- PtAl (P2_13), free-standing [100] nanowire (d = 2.1 nm), 116 atoms per repeat, as Al58Pt58: RPBE on rescaled r²SCAN geometries density of states at the Fermi level 0.361 states/(eV atom)
- amorphous SiO2 with 4.1 OH groups per square nanometer, reaction O-H* + O-GeF3* → (O)2GeF2* + HF (later ligand exchange; following O-H* + GeF4 → O-GeF3* + HF; the grafted Ge is bonded to one O and one OH of the surface), 1.45 nm² cell: ωB97M-V//r²SCAN+rVV10 with a CCSD(T) cluster correction (remark: not checked against measurements; one patch of a glass that a learned potential made) reaction energy including product desorption 0.50 eV, energy of reaction to the adsorbed products (desorption not included) 0.36 eV, desorption energy of the gaseous product 0.15 eV
- a shorted capacitor of polar (Pca21) Hf0.5Zr0.5O2 (001) between O-ended IrO2(100) electrodes, 8 cation planes thick, ordered alloy, rutile IrO2 strained to fit the film, abrupt single-domain model, polarization counted from cubic fluorite, with 1 O removed for each outermost cation at its top interface, polarized away from the top interface: LDA on r²SCAN+rVV10 geometries (remark: the same calculation in HSE06 missed its lab check; an electrode reconstructed) n-type SBH (polarization away from the interface) 1.97 eV, n-type SBH (polarization into the interface) 1.10 eV, p-type Schottky barrier with polarisation pointing away from the interface 1.99 eV, hole SBH at the interface on the head side of the polarization vector 2.85 eV
- gallium(III) nitride, indium-boron pair (InGa–BGa), charge +1, C1 symmetry, local vibrational mode: the 8th highest of 9, in a phonon gap: r²SCAN (remark: its lab check passed, but had no case like this) ¹¹B→¹⁰B isotope shift of the harmonic frequency for the defect's B atom 3.5 1/cm
- single W adatom on the Ta(110) surface alloy with 25 at.% Mn in the outermost layer: transition-state theory on r²SCAN+rVV10 with PBEsol's prefactor (remark: not checked against measurements; the clean slab's structure differs between functionals; the added element's arrangement is assumed; the prefactor is assumed, and may be tenfold off) atomic exchange rate per path, adatom with surface atom, at 25 °C 0.21 s⁻¹, atomic exchange rate per path, adatom with surface atom, at 100 °C 94 s⁻¹, atomic exchange rate per path, adatom with surface atom, at 250 °C 97000 s⁻¹, atomic exchange rate per path, adatom with surface atom, at 400 °C 4.5e+06 s⁻¹
- aluminum nitride (P6_3mc), substitutional Cd on the Al site at a mixed-type threading dislocation with b = a + c, Burgers vector 1/3⟨11-23⟩, line along [0001], glide plane (1-100), lowest core structure found, one defect per 10.0 Å of line: r²SCAN (remark: this method missed its lab check in Si; may not be converged with the cell's size) defect–dislocation binding energy for q = -1, positive for attraction 2.27 eV, defect–dislocation binding energy for q = 0, positive for attraction 3.03 eV
- corundum (aluminium oxide), hydrogen-calcium pair (H_i–Ca_Al), charge +1, spin 1/2, about C1 symmetry: PBEsol on HSE06 geometries sum of Al atomic spin populations -0.01 electrons, sum of Ca atomic spin populations 0.02 electrons, sum of H atomic spin populations 0.00 electrons, sum of O atomic spin populations 0.99 electrons
- tungsten carbide (P-6m2), substitutional iridium impurity at the carbon site (IrC), rich limits set by the pure elements or spontaneous vacancies, ignoring other compounds: optB86b-vdW on r²SCAN geometries (remark: not checked against measurements) defect formation energy of dissolved Ir, W-rich chemical potentials, bulk Ir reference 7.49 eV, defect formation energy of dissolved Ir, C-rich chemical potentials, bulk Ir reference 7.98 eV
- o-hafnium dioxide (Pca2_1), tantalum-aluminum pair (TaHf–AlHf), charge -1, spin 1/2, about C1 symmetry, nucleus: O with 1 Ta at 2.11 Å and 3 Hf at 2.12 to 2.26 Å, 2.11 Å from the atom with the most spin: r²SCAN on HSE06 geometries (remark: the electron may be partly the host's own; the sign means little, as η is near 1) ¹⁷O quadrupole coupling constant -0.93 MHz
- Al(CH3CH(CH2)CH3)3 adsorbed on Al-terminated θ-CuAl2(001) precovered with 1.6 Me-amd per nm², 1.83 nm² cell, Me-amd: N,N'-dimethylacetamidinate: rev-vdW-DF2 work-function difference between the surface with and without the adsorbate 0.36 eV, maximum harmonic vibrational wavenumber of the adsorbate 3006 1/cm
- SiH3N(CH3)2 adsorbed on the CH3O-precovered Si-terminated TaSi2(10-12) surface (7.9 CH3O/nm²), 1.53 nm² cell: optB88-vdW//rev-vdW-DF2 (remark: the same calculation in rev-vdW-DF2 missed its lab check on clean surfaces; the surface itself rearranges; the layer rearranges into a lower form than its reference; an adsorbed state may be short-lived; it may split as it lands; the layer has a lower arrangement that the search missed; the search may have missed a lower arrangement of the layer; may include a further rebuilding of the surface; it binds differently on the clean surface) change in E_ads with respect to the pristine surface (positive = less strongly bound) 0.99 eV
- nickel monoaluminide (Pm-3m), in shear on (001) along [100], other stresses relaxed: RPBE shear component of the Cauchy stress at an imposed shear strain of 1.4% 1.53 GPa, shear component of the Cauchy stress at an imposed shear strain of 3.5% 3.83 GPa, shear component of the Cauchy stress at an imposed shear strain of 7% 7.57 GPa, shear component of the Cauchy stress at an imposed shear strain of 10.5% 11.0 GPa, shear component of the Cauchy stress at an imposed shear strain of 14% 13.8 GPa, shear component of the Cauchy stress at an imposed shear strain of 17.5% 16.1 GPa
- a 4-layer stack of GaS in AbbA BccB CbbC BccB stacking, sites lettered from the bottom, anions in capitals: HSE06 on r²SCAN+rVV10 geometries (remark: not checked against measurements) computed energy gap 2.54 eV
- a-In-Ga-O (cation ratio In:Ga = 1:5), O atom (bonded to 1 In and 2 Ga; 3.77 Å from the defect) at an O vacancy (charge 0; the missing O was bonded to 1 In and 2 Ga; nearest metals In at 1.4 Å, Ga at 1.5 Å, Ga at 2.5 Å, In at 3.4 Å and Ga at 3.6 Å): r²SCAN (remark: such values missed their lab check; a learned potential made the glass) C_Q(¹⁷O) 4.44 MHz, η (EFG) 0.05
- β-Si3N4(0001) with 6.0 NH2 and 6.0 NH per nm², etch step (*N)2(*NH)Si(CH3) + HF(g) → (*N)2(*NH)SiF + CH4(g) (HF replacing CH3), 1.50 nm² cell: RPBE//r²SCAN+rVV10 (remark: r2SCAN+rVV10 missed its lab check on barriers; a higher saddle may lie on the way) barrier height ΔE‡ above the adsorbed pre-reaction complex 2.19 eV, relative TS energy (separated reactants = 0) 1.70 eV, transition-state energy relative to the adsorbed products 3.54 eV
- gaseous PH2(NHtBu), name: (tert-butylamino)phosphine: binary-encounter-Bethe (BEB) theory on G0W0 levels//ωB97X-D3(BJ) (remark: not checked against measurements) electron ionization (EI) cross-section peak energy 70 eV
- SiCl4 adsorbed on Si-terminated PtSi(011) (axes b < a < c) precovered with 17.7 Pt per nm², 1.58 nm² cell: rev-vdW-DF2 (remark: this method missed its lab check on clean surfaces) binding energy to the surface (negative if bound) -0.62 eV
- a-Ga-Zn-O (cation ratio Ga:Zn = 2:1), Ga atom (neighbours O at 1.88, 1.92, 1.92 and 1.96 Å; H at 1.69 Å; nearest metal Zn at 2.80 Å; 1.69 Å from the defect) at interstitial H (charge -1; as H on metal; nearest metals Ga at 1.7 Å, Ga at 1.8 Å, Zn at 2.7 Å, Zn at 3.0 Å and Ga at 3.1 Å): HSE06 ΔSCF on r²SCAN geometries (remark: not checked against measurements; a learned potential made the glass; usually not the lowest form at this charge; without the cell's charged background, about 0.2 eV higher per unit of positive charge) Ga 2p core-level binding energy shift relative to the Ga average in the defect-free film -0.55 eV
- clean Pd(111) surface, N atom (bonded to 2 C and Hf, and to Pd of the surface; one of 3 alike) of intact adsorbed HfCp(NMe2)3, coverage 0.95 per nm²: r²SCAN ΔSCF on r²SCAN+rVV10 geometries (remark: not checked against measurements) core-level N 1s binding-energy shift (relative to N bonded to 2 C and Hf in gaseous HfCp(NMe2)3, a mean over 3 such atoms, after adding the adsorbate-free surface's work function) 0.89 eV, initial-state part of the N 1s shift (relative to N bonded to 2 C and Hf in gaseous HfCp(NMe2)3, a mean over 3 such atoms, after adding the adsorbate-free surface's work function) 3.39 eV, final-state (screening) part of the N 1s shift (relative to N bonded to 2 C and Hf in gaseous HfCp(NMe2)3, a mean over 3 such atoms, after adding the adsorbate-free surface's work function) -2.50 eV
- a-InGaZnO (In:Ga:Zn = 1:4:1), O atom (bonded to 3 Ga at 1.81 to 2.12 Å), defect-free, quenched sample 4: HSE06 on r²SCAN geometries (remark: such values missed their lab check; a learned potential made the glass) C_Q(¹⁷O) 3.37 MHz
- bare Ni(111) surface, ordered monolayer of the carboxylic acid C11H5F17O2 (R-COOH → RCOO* + ½ H2, R = 1H,1H,2H,2H-perfluorodecyl), 3.21 molecules per nm², 1 per cell: rev-vdW-DF2 (remark: this kind of calculation missed its lab check) monolayer thickness (top atom of the uncoated surface to top atom of the molecules, excluding H) 14.1 Å
- pristine rutile TiO2(110) after substitution of 2 Br for each of 5.2 O/nm², removal of one surface atom as TiBr4(g), 1.15 nm² cell: HSE06//r²SCAN+rVV10 (remark: not checked against measurements; a rebuilt layer, which a real surface needn't reach; an upper bound; sensitive to the slab's thickness) energy required for removal at the least strongly held site found, any ligands being taken from the surface 0.52 eV
- cobalt aluminide (Pm-3m), Br_i diffusion: r²SCAN+rVV10 + harmonic transition-state theory on rescaled r²SCAN geometries and vibrations (remark: not checked against measurements; run without spin, though r2SCAN would give the crystal moments; the small cell strains the interstitial, raising its energy; the small cell strains the saddle, raising its energy; most of the impurity would be trapped at vacancies, so a measured diffusivity would be lower) log10 diffusivity (m²/s, T = 100 °C) -13.8, log10 diffusivity (m²/s, T = 400 °C) -10.8, log10 diffusivity (m²/s, T = 800 °C) -9.4, Arrhenius activation energy E_a of diffusion at 400 °C 0.50 eV, base-10 logarithm of the Arrhenius prefactor for diffusion in m²/s at 400 °C -7.1
- Ag at the Ru(0001)/Si-terminated 3C-SiC(111) coincidence interface, one solute atom per 0.76 nm², matched at 4:3 surface cells, rotated by 30°, SiC strained by 1.4% and 1.4%: r²SCAN (remark: this method missed its lab check; an idealized interface, with no sites tried inside the SiC) Δ(2γ_int) per solute atom in the Rice-Wang model, solute on the Ru fracture surface (negative = embrittling) -0.73 eV, ΔW_sep (solute on the Ru fracture surface) -0.15 J/m^2
- the aqueous cleavage of the Si-Si bond of SiH2(OH)-Si(SiH3)2GeH3 (a cluster model of SiGe) by HF2⁻, 3 further explicit waters, etchant at 1 mol/L, associative path: r²SCAN-D4/SMD//B3LYP-D4 (remark: this method missed its lab check; no saddle was found, so a constrained structure stands in for it) ΔG of TS1 for Si-F bond formation at 25 °C with respect to the separate reactants 52.2 kJ/mol, ΔG(TS2, Si–Si cleavage) vs. separated reactants at 25 °C 34.1 kJ/mol
- initially bare GaAs(110), after adsorbing 5.9 H per nm², 1.35 nm² cell: r²SCAN+rVV10 avg. Bader partial charge prior to modification, surface As binding 1 added H -0.63 e, mean net atomic charge (Bader) after modification, surface As with 1 added H neighbors -0.32 e, initial mean bond distance to back-bonded Ga neighbours, intact bonds, for surface As that takes up 1 added H 2.435 Å, average length of the unbroken As–Ga back bonds after surface modification, for surface As atoms with 1 added H attached 2.457 Å
- amorphous SiO2 between Mo(110) electrodes with 1.8 more O per nm², Si atom (bonded to 4 O at 1.57 to 1.67 Å; 3.0 Å from the defect's centre; 4.5 Å into the amorphous SiO2 from the electrode's outer plane) at Mg on Si's site (3.2 Å into the amorphous SiO2 from the electrode's outer plane) in a stack: r²SCAN ΔSCF (remark: atoms' shifts narrowly missed their lab check; one small model of the interface; the stack has a lower, rebuilt form; includes a wider rearrangement of the stack; the shift's zero is unsure by a few tenths of an eV; the frozen core made Si's shifts 12% too large in test molecules) shift in the silicon 2p core-electron binding energy from its mean between 3 and 5.5 Å from the metal in defect-free amorphous SiO2 -0.54 eV
- the aqueous cleavage of the Si-Si bond of SiF-Si at a corner of a ten-atom cage cut from silicon and capped with H, as on a (111) face (a cluster model of silicon) by water (helped by H3PO4), 3 further explicit waters, etchant at 1 mol/L, associative path: PBE0-D3(BJ)/SMD//B3LYP-D4 (remark: this method missed its lab check) G(reactant complex) − G(separated reactants) at 25 °C 24.4 kJ/mol, ΔG of TS1 for Si-O bond formation at 25 °C with respect to the separate reactants 91.1 kJ/mol, G_rel of the intermediate (adduct, 25 °C, separated reactants as reference) 76.1 kJ/mol, Gibbs free energy of TS2 (Si–Si cleavage with 2 H transfers) relative to the separated reactants at 25 °C 106.1 kJ/mol, free energy of the product complex with respect to the isolated reactants at 25 °C -34.6 kJ/mol
- aqueous cleavage of the Ga-O bond of Ga(OH)2(H2O)-OSn(OH)3 (a cluster model of an oxide of In, Ga, Zn or Sn, such as IGZO or ITO) by water, 3 further explicit waters, in pure water, hydrolysis: r²SCAN-D4/SMD//B3LYP-D4 (remark: this method missed its lab check; the change with temperature is unreliable; the metal has fewer neighbors than in many solids, so may react far more easily than its film; the metal may hold too few waters; ωB97M-V's barriers on metals are below measured ones; forms with a further bridge, which can be much lower, were left out) lg(k/s⁻¹) per bond from Eyring theory in pure H2O at 80 °C 8.1, lg(k/s⁻¹) per bond from Eyring theory in pure H2O at 160 °C 9.1
- charge-compensated Ba-doped tetragonal HfO2 (P42/nmc) with Ba on 6.25% of cation sites and vacancies on 3.12% of O sites, clamped to the polar phase's (111) plane at +2% biaxial strain, in its own lowest orientation, one quasi-random Hf30Ba2O62 cell: r²SCAN+rVV10 (remark: the tetragonal cell is distorted, and is tetragonal only on average) theoretical density 9.925 g/cc, effective polar optical phonon frequency 250 1/cm
- SiCl3* → SiCl2* + Cl* over Ni-terminated δ-Ni2Si(100) (axes b < a < c) in the presence of 13.4 Si per nm², 1.05 nm² cell: r²SCAN+rVV10//rev-vdW-DF2 (remark: the same calculation in rev-vdW-DF2 missed its lab check on clean surfaces' barriers; the surface itself rearranges; the layer rearranges into a higher form than its reference, and a lower one may exist; the barrier may be too high, as the path starts above the reactants' lowest state; the saddle has no imaginary mode on a rigid slab) transition-state energy relative to the separately adsorbed products 1.76 eV
- hydroxyl-covered wurtzite-type ZnO(0001) bearing 5.6 bridge-bonded OH groups per square nanometer, I atom (in I3Sn; bonded to Sn, and to Zn of the surface; one of 2 alike) of the adsorbed product of the step O-H* + SnI4 → O-SnI3* + HI, coverage 0.92 per nm²: r²SCAN ΔSCF on r²SCAN+rVV10 geometries (remark: not checked against measurements; the slab has an unscreened polarization field; the product may have lower forms) I 3d5/2 binding energy minus that of I bonded to Sn in gaseous SnI4 -3.38 eV, initial-state term of ΔE_B(I 3d5/2) relative to I attached to Sn in SnI4 gas -2.22 eV, electronic relaxation part of the iodine 3d5/2 XPS shift, referenced to I attached to Sn in SnI4 vapour -1.16 eV